Simulation summary

At the r2SCAN+rVV10 level, AgTaS3 (#11) shows a heat of formation of -0.8 eV atom⁻¹.
At the DFT-r2SCAN level, Ag8InSn2 (#12) shows a heat of formation of 0.1 eV atom⁻¹.
At the DFT-r2SCAN level, Sc2Co12As7 (P-6) shows a heat of formation of -0.4 eV atom⁻¹.
According to r2SCAN+U, Ca2MnNpO6 (#148) has a heat of formation of -3.0 eV atom⁻¹.
At the r2SCAN+rVV10 level, KNa2P (#59) shows a heat of formation of -0.4 eV atom⁻¹.
At the DFT-r2SCAN level, NaLiAl4Si2O10(OH)2 (#5) shows a heat of formation of -2.8 eV atom⁻¹.
According to r2SCAN+rVV10, HgZn2Cl6 (C2/c) has a heat of formation of -1.2 eV atom⁻¹.
According to DFT-r2SCAN, VMo2 (#12) has a heat of formation of -0.1 eV atom⁻¹.
According to DFT-r2SCAN, Nb3V8W (#156) has a heat of formation of -0.1 eV atom⁻¹.
According to r2SCAN+rVV10, Sr3GeH2 (#63) has a heat of formation of -0.6 eV atom⁻¹.
According to r2SCAN+rVV10, Y6Ge3TeS2 (#12) has a heat of formation of -1.6 eV atom⁻¹.
According to r2SCAN+rVV10, C7H3ClN4 (#14) has a heat of formation of 0.2 eV atom⁻¹.
At the r2SCAN+U level, Cu6MgOF11 (P1) shows a heat of formation of -2.0 eV atom⁻¹.
At the r2SCAN+rVV10 level, CsSrVS4 (#11) shows a heat of formation of -1.6 eV atom⁻¹.
According to DFT-r2SCAN, SrYNi2In4 (Amm2) has a heat of formation of -0.4 eV atom⁻¹.
According to r2SCAN+rVV10, C2H6CdO6 (#14) has a heat of formation of -1.1 eV atom⁻¹.
According to DFT-r2SCAN, Sr2LaPaN4 (#10) has a heat of formation of -1.5 eV atom⁻¹.
According to r2SCAN+rVV10, Rb3Ce3GeS8 (#166) has a heat of formation of -1.7 eV atom⁻¹.
At the r2SCAN+rVV10 level, CsPbYCl6 (#149) shows a heat of formation of -2.2 eV atom⁻¹.
At the DFT-r2SCAN level, PbNb5Se8 (#12) shows a heat of formation of -0.9 eV atom⁻¹.
At the DFT-r2SCAN level, InSe2O5F (#20) shows a heat of formation of -1.3 eV atom⁻¹.
At the DFT-r2SCAN level, FeP4 (C2/c) shows a heat of formation of -0.4 eV atom⁻¹.
According to r2SCAN+rVV10, Na3PrI6 (#5) has a heat of formation of -1.5 eV atom⁻¹.
According to DFT-r2SCAN, Mg2As2O7·2H2O (#14) has a heat of formation of -1.7 eV atom⁻¹.